Computed values

the reaction of TiBr3F with HF to form TiBr2F2 and HBr in the gas phase was studied in transition-state theory with Eckart tunneling on PBE0-D3(BJ)//ωB97X-D3(BJ) (remark: the same calculation in ωB97M-V missed its lab check on rates), where its log10 of the rate constant in cm³ molecule⁻¹ s⁻¹ (100 °C, high-pressure limit) equals -17.3, its log10 of the rate constant in cm³ molecule⁻¹ s⁻¹ (200 °C, high-pressure limit) equals -16.4, its log10 of the rate constant in cm³ molecule⁻¹ s⁻¹ (300 °C, high-pressure limit) equals -15.8 and its log10 of the rate constant in cm³ molecule⁻¹ s⁻¹ (400 °C, high-pressure limit) equals -15.3.

the gas-phase protolysis MoHCp(CO)3 + HCOOH → Mo(HCOO)Cp(CO)3 + H2 was studied in transition-state theory with Eckart tunneling on r²SCAN-D4//ωB97X-D3(BJ) (remark: the same calculation in ωB97M-V missed its lab check on rates), where its log10 of the rate constant in cm³ molecule⁻¹ s⁻¹ (100 °C, high-pressure limit) equals -37.5, its log10 of the rate constant in cm³ molecule⁻¹ s⁻¹ (200 °C, high-pressure limit) equals -32.6, its log10 of the rate constant in cm³ molecule⁻¹ s⁻¹ (300 °C, high-pressure limit) equals -29.3 and its log10 of the rate constant in cm³ molecule⁻¹ s⁻¹ (400 °C, high-pressure limit) equals -27.0.